Simulation summary

At the SCAN level, Sr2AlTaO6 (space group P4/mmm) (+1.5% biaxial strain in the (001) plane) (remark: doubtful) shows an electron effective mass of 0.44 m_e.
At the PBE+U level, Na6MnO4 (space group P6_3mc) shows a lattice constant a of 7.769 Å and a lattice constant c of 5.969 Å.
At the PET-MAD-S 1.6+D3(BJ) (machine-learned potential) level, HgZnS2 (space group Cm) shows a volume of 22.2 Å³/atom.
According to HSE06@PBE, NaTlH4N2 (space group Pm) (at 3 GPa) has a computed band gap of 1.80 eV.
At the PBE+D3(BJ) level, TaMo3S6Se2 (space group Imm2) (uniaxially strained by +2% along [100]) shows a volume of 18.4 Å³/atom.
According to PBE, CuZnO2 (space group P-4m2) has a density of 5.517 g/cm³, a mean distance to the nearest neighbour of 1.989 Å, a lattice constant a of 3.206 Å, a lattice constant c of 4.713 Å and a mean distance from the Cu site to its 4 nearest neighbours of 1.990 Å.
According to PBE, TaSiC2 (space group P3m1) has a lowest optical phonon at the zone centre (negative if imaginary) of 143.7 cm⁻¹.
At the WC level, face-centered cubic metallic rhodium shows a density of states within about 0.2 eV of the Fermi level of 1.286 states/eV per atom and a mean Fermi velocity of 6.194 10⁵ m/s.